formula; symmetry; case; method; result
BaSrNi2Zn2Si4; C222, No. 21; -; LDA; density of states within about 0.4 eV of the Fermi energy 0.503 states/eV per atom
Sc2Al; P6_3/mmc, No. 194; -; revTPSS; density of states within about 0.4 eV of the Fermi energy 1.106 states/eV per atom
Cs2MoBr6; P-3m1, No. 164; -; AM05; "density of states within about 0.4 eV of the Fermi energy 0.422 states/eV per atom; near-E_F spin polarization 99.11 %; largest atomic spin magnetic moment 1.718 μB"
Ba2MgCu3Sb2P2; Pm, No. 6; 2 + 2 superlattice; PBEsol; density of states within about 0.4 eV of the Fermi energy 0.236 states/eV per atom